Calculated properties

crystal & case & theory & remark & avg. Pr Born effective charge (BEC, aa component) [e] & average Born effective charge of Pr along the b axis [e] & avg. Pr Born effective charge (BEC, cc component) [e] & avg. Al Born effective charge (BEC, aa component) [e] & average Born effective charge of Al along the b axis [e] & avg. Al Born effective charge (BEC, cc component) [e] \\
\hline
perovskite polymorph of PrAlO3 & sp. gr. R-3c, zero applied stress, pseudo-cubic basis with c ≥ b ≥ a & PBEsol on r2SCAN+rVV10 geometries & not checked against measurements & 4.30 & 4.31 & 4.31 & 2.92 & 2.92 & 2.92 \\